Calculated properties

- Al_Ti substitutional defect at the (011) twin boundary in C54-type TiSi2, boundary solute density of one atom per 1.13 nm², a, b and c assigned from shortest to longest axis: DFT-PBEsol (remark: not checked against measurements) segregation energy from a substitutional site in bulk TiSi2 (negative if bound) (most stable site) -0.53 eV